r²SCAN predicts that Ga2Sc2Zn (P4/mbm) has a PDOS(EF) of scandium 3d orbitals per eV per atom of Sc of 0.68, a PDOS(EF) of zinc 3d orbitals per eV per atom of Zn of 0.015, a PDOS(EF) of gallium 4s orbitals per eV per atom of Ga of 0.025 and a PDOS(EF) of gallium 4p orbitals per eV per atom of Ga of 0.26.

r2SCAN+rVV10 gives Bi2LaPd (I4/mmm) a PDOS(EF) of lanthanum 5d orbitals per eV per atom of La of 0.57, a PDOS(EF) of lanthanum 4f orbitals per eV per atom of La of 0.13, a PDOS(EF) of palladium 4d orbitals per eV per atom of Pd of 0.40, a PDOS(EF) of bismuth 6s orbitals per eV per atom of Bi of 0.020 and a PDOS(EF) of bismuth 6p orbitals per eV per atom of Bi of 0.54.

r2SCAN+U gives CrO6RhSn (P4_2nm) a PDOS(EF) of chromium 3d orbitals per eV per atom of Cr of 0.12, a PDOS(EF) of rhodium 4d orbitals per eV per atom of Rh of 0.12, a PDOS(EF) of tin 5s orbitals per eV per atom of Sn of 0.002, a PDOS(EF) of tin 5p orbitals per eV per atom of Sn of 0.002 and a PDOS(EF) of oxygen 2p orbitals per eV per atom of O of 0.040.

r²SCAN predicts that La2MgPd4Si3 (P-4m2) has a PDOS(EF) of lanthanum 5d orbitals per eV per atom of La of 0.62, a PDOS(EF) of lanthanum 4f orbitals per eV per atom of La of 0.069, a PDOS(EF) of palladium 4d orbitals per eV per atom of Pd of 0.23 and a PDOS(EF) of silicon 3p orbitals per eV per atom of Si of 0.46.